formula & system & functional & remark & result \\
\hline
the reaction SiCl2I* → SiClI* + Cl* on Si/Ti-terminated Ti5Si3(0001) & - & harmonic transition-state theory on r2SCAN+rVV10//rev-vdW-DF2 & the same calculation in rev-vdW-DF2 missed its lab check on barriers; run without spin, with rev-vdW-DF2's change with spin added; the program warned about an electronic state; the barrier may be too low, as DFT didn't follow the whole path & log10(k1/s⁻¹), forward step, T = 200 °C 5.1; log10(k1/s⁻¹), forward step, T = 300 °C 6.4; log10(k1/s⁻¹), forward step, T = 400 °C 7.4; log₁₀(k_−1/s⁻¹), reverse step, per site with θ = 1 for each reacting adsorbate, T = 300 °C -6.5 \\
reaction Ru(CH2CHCHCH2)(PhEt)* + O* → Ru(CH2CHCHCH)(PhEt)* + OH* on Ru(10-11) & PhEt: ethylbenzene & harmonic transition-state theory on optB88-vdW//rev-vdW-DF2 & the same calculation in rev-vdW-DF2 missed its lab check on barriers; an adsorbate's ring lies on the surface, and has nearly left its metal & log10 of the forward rate constant in s⁻¹ at 200 °C, per site at unit coverages -2.3; log10 of the forward rate constant in s⁻¹ at 300 °C, per site at unit coverages 0.5; log10 of the forward rate constant in s⁻¹ at 400 °C, per site at unit coverages 2.4 \\
reaction Ni(dmap)2* → Ni(CH3N(CH3)CH2C(CH3)O)(dmap)* + H* on Al/Ni-terminated NiAl(110) precovered with 1.8 dmap per nm² & 1.64 nm² cell, dmap: 1-dimethylamino-2-propoxide & harmonic transition-state theory on rev-vdW-DF2 & this method missed its lab check on clean surfaces' barriers; the barrier may be too high, as the path starts above the reactants' lowest state; the layer rearranges into a higher form than its reference, and a lower one may exist; the search may have missed a lower arrangement of the layer; may be too fast, as any rise to the separated fragments isn't counted & log10(k1/s⁻¹), forward step, T = 200 °C -1.9; log10(k1/s⁻¹), forward step, T = 300 °C 0.8; log10(k1/s⁻¹), forward step, T = 400 °C 2.6; log10 of the reactive sticking coefficient at 300 °C, neglecting site blocking by the layer -11.1 \\
the reaction Ru(acac)2(CO)2* → Ru(acac)(CO)2* + acac* on Ru/Si-terminated CsCl-type RuSi(110) & acac: acetylacetonate & harmonic transition-state theory on rev-vdW-DF2 & this method missed its lab check on barriers; DFT didn't follow the whole path & log10(k1/s⁻¹), forward step, T = 400 °C 7.7 \\